Calculated properties

formula & system & method & isotropic ¹⁴N hyperfine coupling a [MHz] & axial ¹⁴N hyperfine coupling b (A∥ = a + 2b) [MHz] & quadrupole coupling eQVzz/h of ¹⁴N [MHz] & net spin on the atom (in its Voronoi cell) [electrons] \\
\hline
AlN & Ca–Hf defect pair (Ca_Al–Hf_Al), charge +1, spin 1/2, about C1 symmetry, nucleus: N with 4 Al at 1.85 to 1.90 Å, 2.76 Å from the atom with the most spin & PBEsol on HSE06 geometries & 2.46 & 4.20 & -0.11 & 0.079 \\